Simulation summary

When FeRu (space group P4/mmm) is calculated with PBE+D2 (remark: doubtful), the N(E) within ~0.2 eV of EF is 1.334 states/eV per atom and the mean magnitude of the group velocity on the Fermi surface is 4.478 10⁵ m/s.
We ran PBE+SOC on OsSi (space group Pm-3m) ([110]–[001] shear strain: +4.5%) (remark: doubtful) and found that its N(E) within ~0.2 eV of EF is 0.110 states/eV per atom.